First-principles data

compound	space group	case	theory	remark	result
intermediate 2 of the Ti(OH)₂F-OTi(OH)₃ + HF₂⁻ reaction in water (Ti–O scission, cluster model of TiO₂)	-	3 further explicit waters, etchant at 1 mol/L, a path on which the metal first binds the new group; at this point: with the bond whole and a new group other than water on the metal	ωB97M-V/SMD//B3LYP-D4	-	Wiberg bond index (WBI) for the Ti-O bond to the departing group 1.25
MgZn3Se4	P-43m	Ir on Mg's site, an ordered alloy	r²SCAN with HSE06 band edges	-	ZPL position for electron capture by a center of charge +1 1.67 eV; lattice relaxation energy for electron capture by the +1 charge state 0.35 eV; mean phonon energy of the q → q − 1 electron-capture transition with q = +1 20 meV; lower bound to the Huang-Rhys S factor for electron capture at a centre in charge state +1 17.1; classical CC-diagram barrier to nonradiative electron trapping by a defect of charge +1 1.25 eV; emission FWHM at 300 K for electron capture in charge state +1 0.32 eV
clean Cu(100)	-	ordered monolayer of the thiol C11H25NS (R-SH → RS* + ½ H2, R = 11-aminoundecyl), 3.94 molecules per nm², 1 per cell	rev-vdW-DF2	without the metal adatoms that real thiolates bind	number of gauche dihedrals in the tail chains 0 per cell; average number of bonds between adsorbate and surface, Nb 4 per molecule; average length of the bonds between the molecule's sulfur and surface copper 2.35 Å
bare Au(111)	-	0.87 nm² cell	r²SCAN+rVV10	-	work function 5.27 eV